Computed values

Rb2HgTe2 [Ibam] by r2SCAN -> optical permittivity ε_opt 4.99
Bi2Ge2S5 [P-3m1] by r2SCAN -> optical permittivity ε_opt 16.77